BEEF-vdW gives NaNiO2 in P21/c an E_form of -1.2 eV/atom. MS-PBEl predicts that Cd5SeTe4 in R3m (remark: doubtful: it includes the strain energy of another functional's geometry) has an E_form of -0.5 eV/atom. r²SCAN predicts that tetragonal SrMgZrPt2 in No. 119 has an E_form of -0.9 eV/atom. PET-MAD-S 1.6 (machine-learned potential) predicts that MgAl2GeN4 in I-42m has an E_form of -1.2 eV/atom.